Q: What does r2SCAN+D3(BJ) give for ordered Mo$_{0.75}$W$_{0.25}$S$_{2}$ (Imm2) (+1% biaxial strain parallel to (010))?
A: The strain energy is 3.032 meV per atom and the average in-plane stress (tensile positive) is 2.864 GPa.

Task: estimate the Stillinger-Weber (force field) result for a two-dimensional structure of MoS$_{6}$W$_{2}$ (both in-plane lattice constants changed by +0.5%).
Answer: strain energy 0.652 meV per atom and avg. in-plane σ$_{2D}$ (tension > 0) 0.729 N/m

Task: estimate the GFN1-xTB (tight binding) result for 2H-WSe2 (P63/mmc) (-2% biaxial strain in the (0001) plane).
Answer: strain energy 9.883 meV per atom and average in-plane stress (tensile positive) -4.367 GPa

Q: What does LDA give for GaSb (under uniaxial strain of +3% in the [111] direction)?
A: The strain energy is 7.219 meV per atom and the uniaxial tensile stress (negative in compression) is 2.889 GPa.

Q: What does MACE-MPA-0 (machine-learned potential) give for MoO$_{9}$W$_{2}$ (Cmmm) (+0.75% shear, axes [100] and [010])?
A: The strain energy is 0.598 meV per atom and the shear stress σ$_{s}$ is 1.776 GPa.

Q: What does LDA give for ordered In$_{0.5}$Ga$_{0.5}$N (P$\bar{4}$m2) (+0.5% biaxial strain parallel to (001))?
A: The strain energy is 0.400 meV per atom and the average in-plane stress (tensile positive) is 0.970 GPa.

Task: estimate the PET-OMat-S (machine-learned potential) result for Li$_{3}$PS$_{4}$ (I$\bar{4}$2m) (under uniaxial strain of -2% in the [110] direction).
Answer: strain energy 0.805 meV per atom and uniaxial tensile stress (negative in compression) -0.697 GPa

Q: What does GFN1-xTB (tight binding) give for GeSi5 (C2/m) (+2% uniaxial strain along [010])?
A: The strain energy is 3.216 meV per atom and the uniaxial tensile stress (negative in compression) is 2.264 GPa.

Q: What does GGA-PBE give for a two-dimensional structure of ordered Cd$_{0.5}$Hg$_{0.5}$Br$_{2}$ (uniaxial strain ε$_{yy}$ = +3.2%, y in-plane and ⊥ shortest lattice vector)?
A: The strain energy is 1.959 meV per atom and the uniaxial stress (tension positive) is 0.436 N/m.

Q: What does CHGNet 0.3.0 (machine-learned potential) give for TiCo6Ge3Si3 (P3m1) (-1% biaxial strain in the (0001) plane)?
A: The strain energy is 1.661 meV per atom and the average in-plane stress (tensile positive) is -2.064 GPa.

Q: What does MACE-MPA-0 (machine-learned potential) give for Fe$_{2}$HfO$_{6}$Sr (R3) (+3% biaxial strain parallel to (0001))?
A: The strain energy is 20.12 meV per atom and the average in-plane stress (tensile positive) is 8.660 GPa.

Task: estimate the GGA-PBEsol result for CaF$_{4}$Mg (Cmmm) (+3.6% [100] uniaxial strain, lateral dimensions fixed).
Answer: strain energy 8.431 meV per atom and uniaxial tensile stress (negative in compression) 5.562 GPa